CuInO2 (space group P63/mmc), N substituting for O, 6.25% N | GGA-PBEsol (remark: doubtful) | total spin moment per cell 0.999 μ_B